At the r2SCAN on HSE06 geometries level, a B_Si-v_Si pair in diamond cubic Si (Fd-3m, no. 227) (charge 0, spin 1/2, about Cs symmetry, nucleus: Si with 4 Si at 2.36 Å, 5.89 Å from the atom with the most spin) shows an atomic spin population (Voronoi partitioning) of 0.013 electrons.